First-principles data

## uncharged aqueous species [Cu(SO$_{4}$)(H$_{2}$O)$_{5}$], octahedral, doublet, ligand bound by 1 sulfuryl O; ligand, in any protonation state: sulfate
B3LYP-D4/C-PCM with no outer waters results
bond length from Cu to the ligand's sulfuryl O: 1.966 Å
shortest bond length from Cu to water: 2.033 Å
longest bond length from Cu to water: 2.373 Å